We ran PBEsol+D3(BJ) on LiSn (#10) and found that its density of states within about 0.4 eV of the Fermi energy is 0.275 states/eV per atom.
When Ta5Mo (#65) is calculated with r²SCAN+SOC, the density of states within about 0.4 eV of the Fermi energy is 1.130 states/eV per atom.